Calculated properties

With RPBE + transition-state theory with r2SCAN vibrations, we obtain for Al<sub>2</sub>Ti (Cmmm) (0.2 at.% excess Ti, with the a axis shorter than b) (remark: the same calculation in r2SCAN missed its lab check on diffusion in compounds; a lower path may exist) a Arrhenius activation energy at 300 °C of the net-transport (not tracer) diffusivity of Ti (along a) of 2.27 eV, a log10 of the net-transport (not tracer) diffusivity of Ti in cm²/s at 100 °C (along a) of -35.0, a log10 of the net-transport (not tracer) diffusivity of Ti in cm²/s at 300 °C (along a) of -24.3 and a log10 of the net-transport (not tracer) diffusivity of Ti in cm²/s at 400 °C (along a) of -21.3.
With RPBE + transition-state theory with r2SCAN vibrations, we obtain for Si<sub>2</sub>Ti (Cmcm) (0.2 at.% excess Ti) (remark: the same calculation in r2SCAN missed its lab check on diffusion in compounds; leaves out a mechanism that could be faster; a lower path may exist) a Arrhenius activation energy at 300 °C of the net-transport (not tracer) diffusivity of Ti (along a) of 4.55 eV, a log10 of the net-transport (not tracer) diffusivity of Ti in cm²/s at 100 °C (along a) of -58.6, a log10 of the net-transport (not tracer) diffusivity of Ti in cm²/s at 300 °C (along a) of -37.3 and a log10 of the net-transport (not tracer) diffusivity of Ti in cm²/s at 400 °C (along a) of -31.3.